Computed values

Within LDA, trigonal MnTeF (space group P3m1) (remark: not the ground state) is found to have a mean atomic volume of 18.0 Å³/atom.
Within r2SCAN, monoclinic LiVF6 (space group C2/m) (uniaxial strain ∥ [001]: -1.2%) is found to have a longest V bond length in the first coordination shell of 1.780 Å and an average lateral strain of 0.097 %.